| Crystal | Space group | Method | Remark | Mixing enthalpy with respect to P2/c ScNbO₄ and P2/c YNbO₄ [meV atom⁻¹] |
|---|---|---|---|---|
| YScNb2O8 | P2 | r2SCAN+D3(BJ) | doubtful: the cell and its end members may not have kept one structure | 26.49 |